Computed values

ordered Mg0.25Hg0.25Zn0.5S [P3m1] by PBEsol -> mean electron mass 0.15 m_e
potassium germanium fluoride [Fm-3m] by GLLB-SC -> mean electron mass 0.93 m_e
AgPbP [R3m] by mBJ -> mean electron mass 0.11 m_e
K1 Rh1 Se2 [R3m] by r2SCAN -> mean electron mass 0.36 m_e
Br1 In1 O4 Sb2 [P4/mmm] by EV93 -> mean electron mass 0.28 m_e
Ca1 F6 Mg1 Rb2 [Fm-3m] by PBEsol -> mean electron mass 0.48 m_e
As4 Be1 Ge2 Mg1 [I-4] by r²SCAN+rVV10+SOC -> mean electron mass 0.21 m_e
Br5 Fr2 Li3 [C2/m] by r²SCAN+D3(BJ)-ATM -> mean electron mass 0.35 m_e
Cd6 Hg1 S6 Se1 [R3m] by PBEsol -> mean electron mass 0.07 m_e
ordered Mg0.5Cd0.25Zn0.25Te [P-4m2] by HSE06 -> mean electron mass 0.15 m_e
ordered Rb0.5Na0.5CuSe [P-3m1] by WC (remark: doubtful: the gap is so narrow that the bands may be inverted) -> mean electron mass 0.05 m_e
Ca1 F6 K1 Y1 [P-6] by HISS -> mean electron mass 0.63 m_e